DFT results

GGA-PBE predicts that Fe₃PtPdNi (Amm2, #38) (uniaxial strain ε = +0.8% along [100]) has a distance from Fe to its farthest first-shell neighbor of 2.832 Å and an average strain perpendicular to the loading direction of -0.212 %.
GGA-PBEsol gives FePt₂Ni (Cmmm, #65) a distance from Fe to its farthest first-shell neighbor of 2.701 Å.
GGA-PBEsol gives Fe₄Ni (Fmmm, #69) ((001)-plane biaxial strain: +2%) a distance from Fe to its farthest first-shell neighbor of 2.461 Å and a lattice strain Δd/d0 of the (001) planes of -1.560 %.
GGA-PBE predicts that MoFeB (Fmmm, #69) ((001)-plane biaxial strain: +1%) has a distance from Fe to its farthest first-shell neighbor of 2.948 Å and a lattice strain Δd/d0 of the (001) planes of -0.708 %.
GGA-PBEsol gives FeNi₇ (Cmmm, #65) (uniaxial strain ε = +2.4% along [001]) a distance from Fe to its farthest first-shell neighbor of 2.517 Å and an average strain perpendicular to the loading direction of -0.702 %.
GGA-PBE predicts that marcasite-type iron diselenide (Pnnm, #58) (uniaxial strain ε = +1.2% along [010]) (remark: doubtful) has a distance from Fe to its farthest first-shell neighbor of 2.387 Å and an average strain perpendicular to the loading direction of -0.161 %.
GGA-PBE gives FeCoB (Ima2, #46) ((001)-plane biaxial strain: -1%) a distance from Fe to its farthest first-shell neighbor of 2.690 Å and a lattice strain Δd/d0 of the (001) planes of 0.813 %.
GGA-PBE gives FeCoB2 (Pmn21) (-1% biaxial strain in the (010) plane) a distance from Fe to its farthest first-shell neighbor of 2.155 Å and a lattice strain Δd/d0 of the (010) planes of 1.206 %.
GGA-PBEsol predicts that Fe2Ni (C2/m) (-0.5% biaxial strain in the (001) plane) has a distance from Fe to its farthest first-shell neighbor of 2.555 Å and a lattice strain Δd/d0 of the (001) planes of 0.544 %.
GGA-PBEsol predicts that Mn₂Fe₂Co (Cm, #8) ((001)-plane biaxial strain: +2.4%) (remark: doubtful) has a distance from Fe to its farthest first-shell neighbor of 2.490 Å and a lattice strain Δd/d0 of the (001) planes of -1.384 %.
GGA-PBEsol predicts that Fe₃Co₂Ni₇ (Pmm2, #25) ((001)-plane biaxial strain: +3.6%) has a distance from Fe to its farthest first-shell neighbor of 2.553 Å and a lattice strain Δd/d0 of the (001) planes of -4.225 %.
GGA-PBEsol predicts that MnFeNi₂ (Pmmm, #47) ((010)-plane biaxial strain: +0.75%) has a distance from Fe to its farthest first-shell neighbor of 2.495 Å and a lattice strain Δd/d0 of the (010) planes of -0.735 %.
GGA-PBEsol gives Fe₃Li₃Se₄ (Cm, #8) ((001)-plane biaxial strain: -3%) a distance from Fe to its farthest first-shell neighbor of 2.409 Å and a lattice strain Δd/d0 of the (001) planes of 4.431 %.
r²SCAN predicts that Fe₃NiB₂ (Cmcm, #63) ((001)-plane biaxial strain: +2%) has a distance from Fe to its farthest first-shell neighbor of 2.789 Å and a lattice strain Δd/d0 of the (001) planes of -1.779 %.
GGA-PBE predicts that NiFe (Cm, #8) ((001)-plane biaxial strain: -2%) has a distance from Fe to its farthest first-shell neighbor of 2.588 Å and a lattice strain Δd/d0 of the (001) planes of 2.314 %.
GGA-PBEsol predicts that Mn₂Fe₂PdNi₁₁ (Amm2, #38) ((100)-plane biaxial strain: -1%) has a distance from Fe to its farthest first-shell neighbor of 2.535 Å and a lattice strain Δd/d0 of the (100) planes of 1.170 %.
GGA-PBEsol predicts that Fe₃Co (Cmmm, #65) (uniaxial strain ε = +1.6% along [100]) has a distance from Fe to its farthest first-shell neighbor of 2.438 Å and an average strain perpendicular to the loading direction of -0.546 %.
GGA-PBE predicts that MnFePt (Fmm2, #42) has a distance from Fe to its farthest first-shell neighbor of 2.695 Å.
GGA-PBEsol gives Fe2PtNi (Pmm2) (-0.5% biaxial strain in the (010) plane) a distance from Fe to its farthest first-shell neighbor of 2.660 Å and a lattice strain Δd/d0 of the (010) planes of 0.354 %.
GGA-PBEsol gives FeTeSe (Pmn21) (-0.75% uniaxial strain along [010]) a distance from Fe to its farthest first-shell neighbor of 2.477 Å and an average strain perpendicular to the loading direction of 0.185 %.
GGA-PBE predicts that Na2FeO4 (Cmcm) has a distance from Fe to its farthest first-shell neighbor of 1.666 Å.
GGA-PBEsol predicts that CoFe (Cm, #8) (uniaxial strain ε = +0.8% along [100]) has a distance from Fe to its farthest first-shell neighbor of 2.435 Å and an average strain perpendicular to the loading direction of -0.280 %.
GGA-PBEsol predicts that AgFeF4 (Cmmm) (-1% uniaxial strain along [100]) has a distance from Fe to its farthest first-shell neighbor of 2.017 Å and an average strain perpendicular to the loading direction of 0.347 %.
GGA-PBE gives Fe₃Ni₄Hg (Pmmm, #47) a distance from Fe to its farthest first-shell neighbor of 2.748 Å.
GGA-PBE predicts that CsKFe₄As₄ (Cmmm, #65) has a distance from Fe to its farthest first-shell neighbor of 2.342 Å.
GGA-PBE gives Mo₃Fe₃AlGe (Pm, #6) ((010)-plane biaxial strain: +0.8%) a distance from Fe to its farthest first-shell neighbor of 2.874 Å and a lattice strain Δd/d0 of the (010) planes of -0.541 %.
GGA-PBEsol predicts that FeB (Pnma) (-1.5% uniaxial strain along [100]) has a distance from Fe to its farthest first-shell neighbor of 2.124 Å and an average strain perpendicular to the loading direction of 0.537 %.
GGA-PBEsol gives TiBiFe₂O₆ (R3, #146) (+2.4% uniaxial deformation along [11̄00], cell otherwise fixed) (remark: not the ground state; doubtful: the result may have an error that comes from the set-up or the analysis) a distance from Fe to its farthest first-shell neighbor of 2.223 Å.
GGA-PBE predicts that MnFe4Co3 (Cmm2) (+1.5% biaxial strain in the (001) plane) has a distance from Fe to its farthest first-shell neighbor of 2.495 Å and a lattice strain Δd/d0 of the (001) planes of -1.072 %.
GGA-PBE predicts that Fe₆Co (C2/m, #12) ((001)-plane biaxial strain: +0.8%) has a distance from Fe to its farthest first-shell neighbor of 2.494 Å and a lattice strain Δd/d0 of the (001) planes of -0.545 %.
GGA-PBE gives MnFe₂Ni₃ (P2/m, #10) ((001)-plane biaxial strain: +2%) a distance from Fe to its farthest first-shell neighbor of 2.642 Å and a lattice strain Δd/d0 of the (001) planes of -1.178 %.
GGA-PBE gives Sc₄Fe₂InAl (Pmmm, #47) ((010)-plane biaxial strain: +1.2%) a distance from Fe to its farthest first-shell neighbor of 2.736 Å and a lattice strain Δd/d0 of the (010) planes of -0.779 %.